First-principles data

- AuIn$_{2}$Sb$_{3}$ in P-3m1, in the unit cell of In$_{2}$GaSb$_{3}$: DFT (LDA) density of states within about 0.2 eV of the Fermi level 0.548 states/eV per atom
- Cu$_{2}$Mn$_{3}$O$_{5}$ in R-3m: PBE+U density of states within about 0.2 eV of the Fermi level 0.372 states/eV per atom, spin polarisation near the Fermi level 100 %, largest spin moment on one atom 4.421 μB